{"formula": "hydroxylated m-ZrO2(-111) at a bridging OH coverage of 4.5 nm⁻²", "case": "surface Zr atom (bonded to 6 O, and to S of the adsorbate; 1.6 Å below the adsorbate-free surface's top heavy atom) beside intact adsorbed H2S, 0.75 nm⁻² coverage", "xc": "HSE06 ΔSCF on r²SCAN+rVV10 geometries", "remark": "its lab check passed, but had no case like this; at best metastable, as a reacted form is lower; less sure for a transition metal in a compound", "ΔBE(Zr 3d5/2) vs. the substrate peak [eV]": -0.25}